DFT results

compound & symmetry & theory & reflectance at a wavelength of 450 nm [%] & reflectance at a wavelength of 550 nm [%] & reflectance at a wavelength of 633 nm [%] & reflectance at a wavelength of 650 nm [%] \\
\hline
BaNi4In6 & I-42m & r²SCAN & 56 & 58 & 58 & 58 \\
Zr2TiGa & P4/mmm & r²SCAN & 50 & 55 & 59 & 58 \\
Ga3Ge2IrLa3 & P-62m, no. 189 & r²SCAN & 52 & 53 & 50 & 51 \\
CoPt3 & Pmmm, no. 47 & r²SCAN & 67 & 70 & 71 & 71 \\
Nb4S8Zr & P6_3/mmc, no. 194 & r²SCAN & 35 & 40 & 37 & 37 \\
Au2Ga2Mg2Y & R-3m, no. 166 & r²SCAN & 42 & 41 & 41 & 45 \\
CaScY2 & P4/mmm, no. 123 & r²SCAN & 50 & 55 & 60 & 59 \\
Ra4AsBr4 & C2/m & r²SCAN+rVV10 & 13 & 12 & 8 & 8 \\
HfZrNi4In2 & P-6m2 & r²SCAN & 48 & 45 & 38 & 39 \\
CaRuSb & P4/nmm, no. 129 & r²SCAN & 49 & 41 & 37 & 39 \\
Ba3Ga2Ge4 & C2/m, no. 12 & r²SCAN & 43 & 41 & 39 & 38 \\
CaRhSb2 & R3m, no. 160 & r²SCAN+rVV10 & 50 & 42 & 46 & 47 \\